La4SnSbTe2 (space group P2/m, No. 10) by BEEF-vdW → formation enthalpy -1.3 eV per atom
Pd7AuAl8 (space group Cm, No. 8) by AM05 (remark: doubtful: it includes the strain energy of another functional's geometry) → formation enthalpy -0.7 eV per atom
Fe2S3N (space group C2/m), C2/m order with 50% unlike pairs by PET-OMat-S (machine-learned potential) → formation enthalpy -0.2 eV per atom
Pb4SiC3 (space group P-6m2, No. 187) by r2SCAN+rVV10 → formation enthalpy 1.8 eV per atom
Fe3RhPt2 (space group P3m1, No. 156) by rMS-RPBEl (remark: doubtful: it includes the strain energy of another functional's geometry) → formation enthalpy 0.0 eV per atom
HfTaNb2Ni4Si8 (space group I4mm, No. 107), magnetic ordering: ferromagnetic by OFR2 (remark: doubtful: it includes the strain energy of another functional's geometry) → formation enthalpy -0.6 eV per atom
LaZrC2 (space group R-3m, No. 166) by OFR2 (remark: doubtful: it includes the strain energy of another functional's geometry) → formation enthalpy -0.4 eV per atom
YCrGa5 (space group P4/mmm, No. 123), magnetic ordering: ferromagnetic by rMS-RPBEl → formation enthalpy -0.3 eV per atom
2H-NbTe2 by HSE06+D3(BJ) → formation enthalpy -0.5 eV per atom
Sn5GeSe6 (space group C2/m, No. 12) by AM05 (remark: doubtful: it includes the strain energy of another functional's geometry) → formation enthalpy -0.4 eV per atom
C24H12Br6 (space group P-1) by r2SCAN+D3(BJ) (remark: doubtful: the cell isn't fully relaxed) → formation enthalpy 0.1 eV per atom
TiSn2SSe5 (space group P3m1, No. 156) by BEEF-vdW (remark: doubtful: it includes the strain energy of another functional's geometry) → formation enthalpy -0.6 eV per atom